Simulation summary

1. diamond cubic Si (space group Fd3̄m, no. 227), complex of a substitutional boron impurity and an interstitial manganese atom, lowest-energy configuration for each charge state: HSE06 lowest principal value of the elastic dipole tensor for q = +1, E_F = E_VBM (positive = expansive) -6.0 eV, intermediate principal double-force moment of the defect (elastic dipole, positive = expansive), charge +1, Fermi level at the top of the valence band -3.0 eV, most positive principal value of the elastic dipole tensor for charge state +1, Fermi level pinned at the VBM (positive for an expansive defect) -3.0 eV
2. 4H-SiC, complex of arsenic incorporated on the silicon sublattice and an interstitial fluorine atom, lowest-energy configuration for each charge state: r2SCAN (remark: not checked against measurements) P_min (q = 0), lowest principal value of the elastic dipole tensor P_ij (P > 0 for expansion) 14.2 eV, middle principal value of the elastic dipole tensor P_ij at q = 0 (positive = expands the crystal) 15.4 eV, elastic dipole tensor, max. principal value (q = 0, > 0 for expansion) 16.2 eV